[DFT-r2SCAN] BaRhBN [P4/nmm]: optical reflectivity R at 450 nm = 32 %, optical reflectivity R at 550 nm = 35 %, optical reflectivity R at 633 nm = 39 %, optical reflectivity R at 650 nm = 41 %
[DFT-r2SCAN] ScPd2Ga2 [Pmmn]: optical reflectivity R at 450 nm = 42 %, optical reflectivity R at 550 nm = 51 %, optical reflectivity R at 633 nm = 56 %, optical reflectivity R at 650 nm = 57 %
[DFT-r2SCAN] YNi4Pd [F-43m]: optical reflectivity R at 450 nm = 58 %, optical reflectivity R at 550 nm = 61 %, optical reflectivity R at 633 nm = 62 %, optical reflectivity R at 650 nm = 63 %
[DFT-r2SCAN] Ba2MgAu [Amm2]: optical reflectivity R at 450 nm = 44 %, optical reflectivity R at 550 nm = 55 %, optical reflectivity R at 633 nm = 68 %, optical reflectivity R at 650 nm = 69 %